{"formula": "rutile-phase TiO2 in which, per 16 formula units, Sb occupies 4 of the Ti sites and 1 Ti site is left empty", "case": "lowest in energy of the arrangements tried, relaxed to σij = 0, C2/m space group", "xc": "r2SCAN+rVV10", "remark": "not checked against measurements; the rutile cell can't hold a distortion that may lower it", "mean antimony–ligand distance [Å]": 1.978, "d_min of Sb bonds [Å]": 1.918, "effective coordination number of Sb": 6, "maximum antimony offset with respect to its site in the ideal structure [Å]": 0.09, "mean titanium–ligand distance [Å]": 1.943, "d_min of Ti bonds [Å]": 1.778}